We ran r2SCAN+U on SrCu3O4 [Pm-3n] and found that its electric field gradient (EFG) V_zz at strontium nuclei is 0.159 ×10²¹ V/m², its (V_xx − V_yy)/V_zz at the Sr site is 0.38, its Sr quadrupolar coupling magnitude is 1.17 MHz, its highest nuclear quadrupole resonance frequency of strontium is 0.193 MHz, its electric field gradient (EFG) V_zz at copper nuclei is -4.56 ×10²¹ V/m² and its (V_xx − V_yy)/V_zz at the Cu site is 0.07.
We ran r²SCAN on Ti2MoCo6Ni3 [R3m, rhombohedral] and found that its electric field gradient (EFG) V_zz at molybdenum nuclei is -0.58 ×10²¹ V/m², its (V_xx − V_yy)/V_zz at the Mo site is 0.00, its Mo quadrupolar coupling magnitude is 0.306 MHz, its highest nuclear quadrupole resonance frequency of molybdenum is 0.092 MHz, its electric field gradient (EFG) V_zz at nickel nuclei is -2.21 ×10²¹ V/m² and its (V_xx − V_yy)/V_zz at the Ni site is 0.40.
When Mg5Zr [C2/m] is calculated with r²SCAN, the electric field gradient (EFG) V_zz at zirconium nuclei is 1.50 ×10²¹ V/m², the (V_xx − V_yy)/V_zz at the Zr site is 0.30, the Zr quadrupolar coupling magnitude is 6.39 MHz and the highest nuclear quadrupole resonance frequency of zirconium is 1.88 MHz.
We ran r²SCAN on Ag3MnCr8S16 [R3m] and found that its electric field gradient (EFG) V_zz at manganese nuclei is 0.03 ×10²¹ V/m².
We ran r2SCAN+U on AgCo(SO4)2 [P-1] and found that its electric field gradient (EFG) V_zz at silver nuclei is 4.62 ×10²¹ V/m², its (V_xx − V_yy)/V_zz at the Ag site is 0.14, its electric field gradient (EFG) V_zz at cobalt nuclei is 20.3 ×10²¹ V/m², its (V_xx − V_yy)/V_zz at the Co site is 0.04, its Co quadrupolar coupling magnitude is 206 MHz and its highest nuclear quadrupole resonance frequency of cobalt is 44.2 MHz.
When Gd3BiO3 [C2/m, monoclinic] is calculated with r²SCAN, the electric field gradient (EFG) V_zz at bismuth nuclei is -8.23 ×10²¹ V/m², the (V_xx − V_yy)/V_zz at the Bi site is 0.93, the Bi quadrupolar coupling magnitude is 84.0 MHz and the highest nuclear quadrupole resonance frequency of bismuth is 13.0 MHz.
When Ca2Au3P [Pmm2, orthorhombic] is calculated with r²SCAN, the electric field gradient (EFG) V_zz at phosphorus nuclei is -7.38 ×10²¹ V/m² and the (V_xx − V_yy)/V_zz at the P site is 0.24.
We ran r²SCAN on CeCoGa [C2/m, monoclinic] and found that its electric field gradient (EFG) V_zz at cobalt nuclei is 16.8 ×10²¹ V/m², its (V_xx − V_yy)/V_zz at the Co site is 0.05, its Co quadrupolar coupling magnitude is 171 MHz, its highest nuclear quadrupole resonance frequency of cobalt is 36.6 MHz, its electric field gradient (EFG) V_zz at gallium nuclei is -6.19 ×10²¹ V/m² and its (V_xx − V_yy)/V_zz at the Ga site is 0.97.
We ran r²SCAN on Mn3FeN3 [P6_3/mmc, hexagonal] and found that its electric field gradient (EFG) V_zz at nitrogen nuclei is -0.54 ×10²¹ V/m², its (V_xx − V_yy)/V_zz at the N site is 0.60, its N quadrupolar coupling magnitude is 0.269 MHz and its highest nuclear quadrupole resonance frequency of nitrogen is 0.242 MHz.
We ran r²SCAN on Sc3C2Sb [P63/mmc] and found that its electric field gradient (EFG) V_zz at carbon nuclei is 0.30 ×10²¹ V/m², its (V_xx − V_yy)/V_zz at the C site is 0.00, its electric field gradient (EFG) V_zz at antimony nuclei is -47.6 ×10²¹ V/m², its (V_xx − V_yy)/V_zz at the Sb site is 0.00, its Sb quadrupolar coupling magnitude is 625 MHz and its highest nuclear quadrupole resonance frequency of antimony is 188 MHz.
We ran r²SCAN on Ta5Rh [C2/m] and found that its electric field gradient (EFG) V_zz at rhodium nuclei is 9.06 ×10²¹ V/m² and its (V_xx − V_yy)/V_zz at the Rh site is 0.21.
We ran r2SCAN+U+rVV10 on V2WBr12 [C2/m, monoclinic] and found that its electric field gradient (EFG) V_zz at vanadium nuclei is -8.25 ×10²¹ V/m², its (V_xx − V_yy)/V_zz at the V site is 0.02, its V quadrupolar coupling magnitude is 10.4 MHz, its highest nuclear quadrupole resonance frequency of vanadium is 2.22 MHz, its electric field gradient (EFG) V_zz at tungsten nuclei is 0.52 ×10²¹ V/m² and its (V_xx − V_yy)/V_zz at the W site is 0.11.